First-principles data

HSE06 gives a sheet of Sn3GeS4Se4 a calculated widest gap near the Fermi level of 1.233 eV and a calculated gap between filled and empty levels of 1.233 eV.